First-principles data

| crystal | space group | method | result |
|---|---|---|---|
| ScH₂I₃ | P6₃/mmc, no. 194 | r2SCAN+rVV10 | distance between nearest hydrogen atoms 0.75 Å; NN Sc–I separation 2.88 Å |
| La₆Co₂Rh intermetallic | P3̄1m, no. 162 | r2SCAN+rVV10 | ε2^inter(3 eV) 14; ε2^inter(5 eV) 3.3 |
| MoZn intermetallic | P2₁/m, no. 11 | r²SCAN | distance between nearest zinc atoms 2.51 Å; distance between nearest molybdenum atoms 2.60 Å |
| CsPuO₂(CO₃) | P6₃/mmc, no. 194 | r²SCAN | formation energy per atom -2.47 eV/atom |